Simulation summary

We ran r2SCAN meta-GGA on the 119Sn Mössbauer effect in Sn₂Ga₂La₃ (No. 71) and found that its isomer shift against CaSnO3 or SnO2 (Sn) is 1.85 mm/s, its quadrupole splitting (Sn) is 0.92 mm/s, its field gradient Vzz (Sn) is -10.8 ×10²¹ V/m² and its field gradient's asymmetry (Sn) is 0.40.